Computed values

According to r2SCAN+rVV10, CF4 adsorbed on bare In0.5Ga0.5As(110) (coverage 0.69 per nm², intact) (remark: the alloy is an ordered stand-in) has a d_min(F_ads···In_surf), nonbonded of 2.90 Å and a largest adsorption-induced change in C-F bond length of 0.017 Å.